P4mm PbTiO₃(001) ferroelectric capacitor with RuO₂-terminated SrRuO₃(001) top and bottom electrodes in short circuit, monodomain ferroelectric of 17 cation planes with PbO terminations, cubic-perovskite-type SrRuO₃ epitaxially strained to it, atomically sharp interfaces / r²SCAN+rVV10 (remark: not checked against measurements) / εzz at the film center (relative to bulk at the same in-plane lattice): -2.3 % / mean bulk cation–anion polar displacement along the out-of-plane direction: 0.41 Å
wurtzite Zn₀.₆₇Mg₀.₃₃O(0001) film sandwiched between Nb-terminated NbN(111) electrodes under short-circuit conditions, 8 cation layers thick, ordered alloy with zigzag minority-cation chains, rock-salt NbN strained to match the film, single domain / r²SCAN+rVV10 (remark: not checked against measurements; an interface reacted) / εzz at the film center (relative to bulk at the same in-plane lattice): -0.4 %
tetragonal (P4mm) PbTiO₃(001) sandwiched between short-circuited Ag(001) electrodes, 17 cation planes thick, ending in PbO, fcc Ag strained to fit the film, abrupt single-domain model / r²SCAN+rVV10 (remark: not checked against measurements; the electrode is strained by up to 5.0%) / εzz at the film center (relative to bulk at the same in-plane lattice): -3.0 %
short-circuited Ru(0001)/wurtzite ZnO(0001)/Ru(0001) capacitor, 8 cation planes thick, hcp Ru strained to fit the film, abrupt single-domain model / r²SCAN+rVV10 (remark: not checked against measurements) / εzz at the film center (relative to bulk at the same in-plane lattice): 0.2 % / mean bulk cation–anion polar displacement along the out-of-plane direction: 0.63 Å
tetragonal (P4mm) BaTiO₃(001) sandwiched between short-circuited V(001) electrodes, 17 cation planes thick, ending in BaO, bcc V strained to fit the film, abrupt single-domain model, polarity named as it started / r²SCAN+rVV10 (remark: not checked against measurements; the electrode is strained by up to 5.9%; the film lost most of its polarization as it relaxed) / εzz at the film center (relative to bulk at the same in-plane lattice): -0.9 %
t-PbTiO₃(001) (space group P4mm) between Ru-terminated RuAl(001) electrodes in short circuit, tFE = 17 cation layers, TiO₂-terminated, RuAl (CsCl type) strained to the FE lattice, sharp interfaces, single domain / r²SCAN+rVV10 (remark: not checked against measurements; the electrode is strained by up to 8.0%) / εzz at the film center (relative to bulk at the same in-plane lattice): -1.6 %
a shorted capacitor of wurtzite Al0.67Sc0.33N (0001) between C-ended TiC(111) electrodes, 8 cation planes thick, ordered alloy with zigzag chains of the rarer cation, rock-salt TiC strained to fit the film, single domain / r²SCAN+rVV10 (remark: not checked against measurements; the electrode is strained by up to 7.1%; an electrode reconstructed; an interface reacted) / εzz at the film center (relative to bulk at the same in-plane lattice): -0.7 %
a shorted capacitor of tetragonal (P4mm) PbZr0.5Ti0.5O3 (001) between SrO-ended SrNbO3(001) electrodes, 17 cation planes thick, ending in (Zr,Ti)O2, ordered alloy, cubic perovskite SrNbO3 strained to fit the film, abrupt single-domain model / r²SCAN+rVV10 (remark: not checked against measurements) / εzz at the film center (relative to bulk at the same in-plane lattice): -0.6 % / mean bulk cation–anion polar displacement along the out-of-plane direction: 0.42 Å